First-principles data

Formula  System  Theory  Remark  Result
ZrO2 on Al2O3 (both amorphous)  O vacancy (charge +2; 1.8 Å into the amorphous ZrO2 from the interface; nearest its centre are O at 2.0 Å, O at 2.2 Å and O at 2.3 Å) in a stack  PBEsol on HSE06 geometries  atoms' shifts narrowly missed their lab check; one small model of the interface; includes a wider rearrangement of the stack  initial-state O 1s binding-energy shift caused by the defect (one atom 3.2 Å from the defect's centre) 0.15 eV; initial-state O 1s binding-energy shift caused by the defect (one atom 3.3 Å from the defect's centre) 0.30 eV; initial-state Zr 3d binding-energy shift caused by the defect (one atom 3.4 Å from the defect's centre, the lower in value of 2 sorts there) 0.23 eV; initial-state Zr 3d binding-energy shift caused by the defect (one atom 3.4 Å from the defect's centre, the higher in value of 2 sorts there) 0.42 eV; initial-state Al 2p binding-energy shift caused by the defect (one atom 3.6 Å from the defect's centre) 0.62 eV
Hf0.5Zr0.5O2/SiO2 on Si(001)  interstitial H (charge -1; 2.2 Å into the amorphous SiO2 from the SiO2/Hf0.5Zr0.5O2 interface nearest the channel's lower face; nearest its centre are H at 0.0 Å, Si at 1.4 Å and O at 2.4 Å) in a stack  PBEsol on HSE06 geometries  atoms' shifts narrowly missed their lab check; one small model of the interface  initial-state O 1s binding-energy shift caused by the defect (one atom 2.7 Å from the defect's centre, the higher in value of 2 sorts there) -0.36 eV; initial-state O 1s binding-energy shift caused by the defect (one atom 2.9 Å from the defect's centre) -0.15 eV; initial-state Si 2p binding-energy shift caused by the defect (one atom 3.1 Å from the defect's centre) -0.22 eV; initial-state Hf 4f binding-energy shift caused by the defect (one atom 3.1 Å from the defect's centre) -0.96 eV; initial-state O 1s binding-energy shift caused by the defect (one atom 3.2 Å from the defect's centre) -0.56 eV; initial-state Si 2p binding-energy shift caused by the defect (one atom 3.2 Å from the defect's centre) -0.45 eV